First-principles data

Calculations on a (110) slab of sodium cadmium arsenide NaCdAs (F$\bar{4}$3m, #216) (4.6 Å thick layer) with HSE06 yield a theoretical E$_{gap}$ of 1.2 eV.
With r²SCAN, we obtain for the (100) surface of La2Ni2Ga (P4/mbm) (10.8 Å film) a theoretical E$_{gap}$ of 0.0 eV.
With HSE06, we obtain for Br3 Cl3 Pt1 Ra1 (Cm, #8) a theoretical E$_{gap}$ of 2.5 eV.
Calculations on a (010) slab of magnesium orthogermanate (Pbam, #55) (13.5 Å thick layer) with PBEsol yield a theoretical E$_{gap}$ of 3.2 eV. Experimentally, Mg2GeO4 (spinel, Fd-3m) has an optical gap of 5.1 eV (film, spectroscopic ellipsometry).
With HSE06, we obtain for ordered Cs$_{0.5}$K$_{0.5}$S (P$\bar{6}$2m, #189) a theoretical E$_{gap}$ of 2.6 eV.
Calculations on the (001) surface of MgFe4Sn6 (I-42m) (9.5 Å film) with BEEF-vdW yield a theoretical E$_{gap}$ of 0.0 eV.
With LDA, we obtain for a two-dimensional structure of cobalt phosphorus trisulfide (C2/m, #12) (N = 2 layers) (remark: doubtful: the gap is so narrow that the bands may be crossed or inverted) a theoretical E$_{gap}$ of 0.0 eV.
With r²SCAN, we obtain for the (110) surface of NbRu3Co2Al4 (P4mm) (6.4 Å film) a theoretical E$_{gap}$ of 0.0 eV.
Calculations on a (010) slab of titanium niobium carbide Ti$_{2}$NbC (C2/m, #12) (10.6 Å thick layer) with r²SCAN yield a theoretical E$_{gap}$ of 0.0 eV.
Calculations on a (001) slab of perovskite GdVO$_{3}$ (7.9 Å thick layer) with HSE06 (remark: not the ground state; doubtful) yield a theoretical E$_{gap}$ of 2.1 eV.
With HSE06+D3(BJ), we obtain for a two-dimensional structure of neptunyl fluoride (R$\bar{3}$m, #166) (1 ML) a theoretical E$_{gap}$ of 3.6 eV.
With r2SCAN+SOC, we obtain for a (101) slab of ScTi$_{2}$Ga$_{4}$ intermetallic (I4/mmm, #139) (12.5 Å thick layer) a theoretical E$_{gap}$ of 0.0 eV.
Calculations on Pb5MgTeSe3S2 (I4mm) with GW (G₀W₀@r2SCAN) yield a theoretical E$_{gap}$ of 0.7 eV.
Calculations on the (010) surface of Ag2SnSSe2 (Cmc21) (3.6 Å film) with HSE06 yield a theoretical E$_{gap}$ of 2.0 eV.
Calculations on a two-dimensional structure of Ir1 P1 S3 Se1 (C2/m, #12) (1 ML) with HSE06+D3 yield a theoretical E$_{gap}$ of 2.6 eV.
Calculations on the (100) surface of Mg2In5Bi (Pbam) (16.9 Å film) with HSE06 yield a theoretical E$_{gap}$ of 0.0 eV.
With HSE06, we obtain for a (11$\bar{2}$0)-oriented film of gadolinium diboride (~8 Å thick, outermost Gd replaced by Y) a theoretical E$_{gap}$ of 0.0 eV.
Calculations on the (101) surface of Sc5RhIn4 (P4/mmm) (12.5 Å film) with HSE06 yield a theoretical E$_{gap}$ of 0.0 eV.
With PBEsol, we obtain for Y5PdAl4 (P4/mmm) a theoretical E$_{gap}$ of 0.0 eV.
Calculations on a (110) slab of Hf$_{3}$Zn$_{2}$ intermetallic (P4/mmm, #123) (4.6 Å thick layer) with WC yield a theoretical E$_{gap}$ of 0.0 eV.
Calculations on the platinum telluride PtTe$_{5}$ (P2/m, #10) with rVV10 yield a theoretical E$_{gap}$ of 0.0 eV.
With HSE06, we obtain for Y$_{3}$ScAg$_{2}$ intermetallic (P4/mmm, #123) a theoretical E$_{gap}$ of 0.0 eV.
With HSE06, we obtain for the (110) surface of HfCrRuAl (F-43m) (15.4 Å film) a theoretical E$_{gap}$ of 0.0 eV.
With HSE06, we obtain for the (110) surface of YScZnIn (F-43m) (7.5 Å film) a theoretical E$_{gap}$ of 0.0 eV.
Calculations on the calcium lead oxide CaPb$_{2}$O$_{5}$ (P$\bar{1}$, #2) with HSE06 yield a theoretical E$_{gap}$ of 1.6 eV.
With HSE06, we obtain for a (11$\bar{2}$0) slab of Br1 Eu2 P1 (R$\bar{3}$m, #166) (6.3 Å thick layer) (remark: doubtful) a theoretical E$_{gap}$ of 0.6 eV.
Calculations on Ca2Bi3 (C2/m) with PBEsol yield a theoretical E$_{gap}$ of 0.0 eV.
Calculations on a (110) slab of V$_{3}$Rh$_{2}$ intermetallic (I4/mmm, #139) (8.3 Å thick layer) with HISS yield a theoretical E$_{gap}$ of 0.0 eV.
Calculations on Ca1 Mg1 O8 S1 Te1 (P3m1, #156) with HSE06 yield a theoretical E$_{gap}$ of 4.7 eV.
Calculations on the tungsten chromium oxide WCrO$_{4}$ (Cmmm, #65) with HSE03 (remark: not the ground state) yield a theoretical E$_{gap}$ of 0.0 eV.
Calculations on a (101) slab of LaGa$_{6}$ intermetallic (P4/nbm, #125) (9.4 Å thick layer) with r²SCAN yield a theoretical E$_{gap}$ of 0.0 eV.
Calculations on ZrRh$_{2}$ intermetallic (Pnma, #62) with HSE06 yield a theoretical E$_{gap}$ of 0.0 eV.